We ran PBEsol+D3(BJ) on BaCa3Se4 (Cmmm) (remark: doubtful: it includes the strain energy of another functional's geometry) and found that its ΔEf is -2.04 eV/atom.
When rhombohedral ZnCd3SeTe3 (R3m, rhombohedral) is calculated with optB88-vdW (remark: doubtful: the gap is so narrow that the bands may be inverted), the hole eff. mass (directional harmonic avg.) is 0.111 m₀.
We ran HLE17 on trigonal SnGeSi (P-3m1, trigonal) (+4.5% biaxial strain in the (0001) plane, other dimensions held) and found that its computed Eg is 0.00 eV.
We ran PBEsol on rhombohedral Al2Co3Mo3 (R32, rhombohedral) and found that its bulk modulus is 217 GPa.
When monoclinic Cu2Rh (C2/m, monoclinic) is calculated with PBEsol+DMFT, the largest lasting magnetic moment of any d shell in the paramagnetic regime is 0.215 Bohr magnetons, the maximum equal-time d-shell moment is 1.175 Bohr magnetons and the quasiparticle mass enhancement is 1.220.
We ran LDA on AuCd-type IrMo and found that its density of electronic states g(E) within roughly 0.2 eV on either side of the Fermi level is 0.670 states/eV per atom and its average Fermi velocity is 5.793 10⁵ m/s.
We ran MS1 on orthorhombic Pt2IrCr3Zr6 (Cmmm, orthorhombic) and found that its density of electronic states g(E) within roughly 0.4 eV on either side of the Fermi level is 0.693 states/eV per atom, its spin polarization near the Fermi level is -47.61 % and its maximum atom-resolved spin moment is 1.422 Bohr magnetons.
We ran PBEsol on trigonal ZnCdSeTe (P3m1, trigonal) (remark: doubtful: the gap is so narrow that the bands may be crossed or inverted) and found that its computed Eg is 0.04 eV.
We ran r²SCAN on orthorhombic ordered Ga0.2Al0.8N (Imm2, orthorhombic) and found that its hole eff. mass (directional harmonic avg.) is 0.893 m₀.
When B2 RuAl (Pm-3m) (+1% biaxial strain in the (110) plane) is calculated with r²SCAN, the density of electronic states g(E) within roughly 0.2 eV on either side of the Fermi level is 0.774 states/eV per atom, the average Fermi velocity is 5.712 10⁵ m/s, the Drude plasma energy ħω_p averaged over directions is 7.913 eV, the directionally averaged resistivity–mean free path product is 5.630 10⁻¹⁶ Ω m², the elastic strain energy is 3.488 meV per atom and the ⟨σ∥⟩ (tension positive) is 4.094 GPa.
We ran r²SCAN on tetragonal ordered Ta0.5Nb2.5In (I4/mmm, tetragonal) and found that its computed Eg is 0.00 eV.
We ran PBEsol on cubic InNi4Y (F-43m, cubic) (remark: without LO-TO splitting) and found that its ω_max(Γ) is 303 cm^-1.